Calculated properties

MgO in Fm-3m, Ga on Mg's site next to Ti on Mg's site, charge 0, spin 1/2, about C2v symmetry, nucleus: Mg with 6 O at 2.01 to 2.12 Å, 5.0 Å from the atom with the most spin, mean of 2 alike / HSE06 (remark: this charge is never the stable one; the isotropic part lacks core polarization) / ²⁵Mg isotropic hyperfine coupling constant 0.88 MHz / ²⁵Mg axial hyperfine parameter b (A∥ = a + 2b) -0.04 MHz
4H-SiC, substitutional vanadium impurity at the Si site adjacent to a substitutional Mg impurity at the Si site, 4H polytype, charge 0, spin 1/2, on the hexagonal site of Si and the quasi-cubic site of Si, about C1 symmetry, nucleus: Mg with 4 C at 2.06 to 2.16 Å, part of the defect, 2.16 Å from the atom with the most spin / PBEsol on HSE06 geometries (remark: rough, as it's sensitive to the k-mesh; the isotropic part lacks core polarization) / ²⁵Mg isotropic hyperfine coupling constant 3.31 MHz / ²⁵Mg axial hyperfine parameter b (A∥ = a + 2b) -2.77 MHz